Computed values

Within SevenNet-0 (machine-learned potential), SnGeSi4O12 in C222 (remark: doubtful: the cell and its end members may not have kept one structure) is found to have a mixing enthalpy with respect to C222 GeSi₂O₆ and C222 SnSi₂O₆ of 4.281 meV atom⁻¹.